First-principles data

compound & symmetry & system & theory & minimum H-Hf bond distance at the defect in the 96-site cell with one k-point [Å] & mean distance from H to 2 Hf neighbours for the defect's H with the longer distance to its nearest Hf, 96-site cell, one k-point [Å] \\
\hline
hafnium dioxide & Pca2$_1$ & H–H defect pair (H$_{\mathrm{i}}$–H$_{\mathrm{i}}$), C1 geometry, q = -2 & RPBE at r²SCAN's lattice & 1.904 & 1.978 \\